Task: estimate the HSE06 on r²SCAN geometries result for an O atom (neighbours In at 2.03 Å (which has 4 O), In at 2.07 Å (5 O), In at 2.18 Å (6 O); 3.32 Å from the defect) at an O vacancy (charge +1; the missing O was bonded to 2 In and 2 Zn; nearest metals In at 1.9 Å, In at 2.2 Å, Zn at 2.4 Å, Zn at 3.1 Å and Zn at 3.6 Å) in low-density amorphous InGaZnO₄ (5.53 g/cm³) (remark: a learned potential made the glass; this form is never the stable one in HSE06).
Answer: atomic s spin population ρs in the PAW sphere 0.002 electrons and p-orbital spin population in the atom's PAW sphere 0.047 electrons

Q: What does r²SCAN ΔSCF on r²SCAN+rVV10 geometries give for an N atom (bonded to C and N) of intact adsorbed 1,2,4-triazole on dried a-SiO₂ with strained, exposed Si atoms and 1.4 free OH groups per nm² (adsorbate coverage of 0.69 per nm²) (remark: its lab check passed, but had no case like this; one small patch, and a learned potential made the glass; the surface is metastable, as it has a lower form; less sure, as electrons probably drifted into a level that the hole pulls down)?
A: The N 1s XPS peak position on a binding-energy scale zeroed at the adsorbate-free surface's vacuum level and calibrated with one measured line is 407.27 eV.